- gas-phase dissociative electron attachment e⁻ + EtCHO → CH3CH2CO + H⁻, parent molecule: propanal: ωB97M-V//ωB97X-D3(BJ) (remark: not checked against measurements) thermochemical threshold energy at 0 K 3.01 eV
- low quartz (silica), substitutional Se on the O site (SeO), total magnetization (μB): 1 for q = -1, 0 for q = -2, metastable minimum for q = -1: DD-r2SCAN (remark: one charge is never the lowest (negative U)) mass-weighted displacement ΔQ between the charge states (-1/-2) 3.96 amu^½ Å, largest displacement of an atom between the charge states (-1/-2) 0.26 Å
- coherent periodic TiO₂/ZrO₂ multilayer in the anatase structure with (001)-oriented layers, 1 and 1 cation planes in turn, stress-free, space group C2, the ideal anatase cell's axes a ≤ b, single domain at 0 K and fixed strain: PBEsol (remark: the same calculation in r2SCAN+rVV10 missed its lab check; the cell is polar, so this may be a frozen ferroelectric's response) permittivity between fields of ±1 MV/cm (normal to the layers) 27.6, polarization induced by 1 MV/cm (normal to the layers) 2.35 μC/cm², energy density stored at 1 MV/cm (normal to the layers) 1.18 J/cm³
- aqueous NH₃ + Si(OH)₃(N(SiH₃)₂) reaction that gives Si(OH)₃(NH₂) + SiH₃(NHSiH₃), undissociated species, c = 1 mol/L, pure H2O as implicit solvent only: ωB97M-V/C-PCM//B3LYP-D4 (remark: checked against only a few measurements) Gibbs energy of reaction at 25 °C 8.0 kJ/mol
- clean amorphous InGaZnO₄, Cl atom (bonded to Si; Cl-Si 2.12 Å; one of 3 alike) of intact adsorbed Si2Cl6, surface coverage 0.86 nm⁻²: r2SCAN ΔSCF on r2SCAN+rVV10 geometries (remark: not checked against measurements; one small patch, and a learned potential made the glass; at best metastable, as a reacted form is lower) core-level Cl 2p3/2 binding-energy shift (relative to Cl bonded to Si in gaseous Si2Cl6) -1.48 eV, initial-state part of the Cl 2p3/2 shift (relative to Cl bonded to Si in gaseous Si2Cl6) -0.20 eV, final-state (screening) part of the Cl 2p3/2 shift (relative to Cl bonded to Si in gaseous Si2Cl6) -1.28 eV
- layered hexagonal AlN co-doped with 25 cat% Zn and 25 cat% Zr, held flat, stress-free, Al₂₄Zn₁₂Zr₁₂N₄₈ SQS supercell, one configuration: LDA (remark: not checked against measurements) lattice constant a 3.427 Å, lattice constant c 4.371 Å
- aqueous-phase scission of the silicon–germanium bond in SiH(GeH₃)F-GeH₃ (a molecular model for SiGe) by the OH⁻ ion, 3 additional explicit H₂O, etchant at 1 mol L⁻¹, associative reaction path: ωB97M-V/SMD//B3LYP-D4 (remark: this method missed its lab check; rough, as its top isn't a saddle; ωB97M-V's barriers for Ge and SiGe are far above those from measured etch rates) Gibbs energy barrier at 25 °C (largest rise from the reactants or any minimum reached first) 36.8 kJ/mol, log10 of the Eyring rate per bond in s⁻¹ (25 °C, 1 mol/L of etchant) 6.3
- gaseous Cu(OAc), name: (acetato)copper: binary-encounter-Bethe (BEB) theory on Hartree-Fock orbitals with an ωB97M-V threshold (remark: not checked against measurements; its ionization threshold is unsure; Hartree-Fock's electronic state may differ from DFT's) peak total electron-impact ionization cross section 10.3 Å², electron energy at the peak of the ionization cross section 102 eV
- R3m InGaZnO₄ with 25% of the Ga atoms replaced by Nb (3.1×10²¹ cm⁻³), Ga and Zn ordered into separate layers, periodic C1h impurity centers in the neutral charge state, lattice vectors from r2SCAN before doping, SOC off: HSE06 on r2SCAN geometries (remark: not checked against measurements) computed band gap of the undoped host 2.996 eV
- a-HfO₂ slab with 6.7 surface OH per nm², reaction C3H7Cl2OSi* + H* → C3H8Cl2OSi at a full inhibitor layer of trichloro(propyl)silane (bound by Si(nPr)Cl3 + H* → SiC3H7Cl2* + HCl; 2.5 per nm²), A = 1.19 nm² per cell: transition-state theory on r2SCAN+rVV10 (remark: this method missed its lab check on layers' densities and losses; one patch of a glass that a learned potential made) Arrhenius activation energy of the forward reaction (250 °C) 1.05 eV, log10 of the prefactor of the forward reaction in s⁻¹ (250 °C) 12.6, log10 of the rate constant of the forward reaction in s⁻¹ (250 °C) 2.5, log10 of the reverse rate constant in s⁻¹ (250 °C) 12.9, Arrhenius activation energy of desorption of the gaseous product (250 °C) 1.44 eV, log10 of the prefactor of desorption of the gaseous product in s⁻¹ (250 °C) 18.9
- an O vacancy in a stack of monoclinic HfO2(001) between Ti3AlC(001) electrodes, 2.0 Å from the electrode's outer plane at interface 1, at a site bonded to 2 Hf + 1 Ti, 7.5×10¹³ per cm²: r²SCAN (remark: one site in one model) number of Bader electrons that the electrode gains from the defect 0.19, shortest distance across the vacancy, Ti-Hf 3.15 Å
- GaP (F-43m), Ti on Ga's site at the intrinsic stacking fault on (111), charge +1, relative to its site in the bulk on the polar fault's lower-energy side: PBEsol on rescaled r2SCAN geometries (VASP) (remark: not checked against measurements; uncertain by about 0.005 eV from the potential step across the fault) site energy (0.4 Å from the fault's middle towards the cation face, in hexagonal stacking) -0.083 eV, site energy (2.8 Å from the fault's middle towards the anion face, in hexagonal stacking) -0.062 eV